DFT results

Within HSE06, cubic LiHfPtAl in F-43m, #216 (remark: without LO-TO splitting) is found to have a highest-frequency Γ mode without LO–TO splitting of 415 1/cm.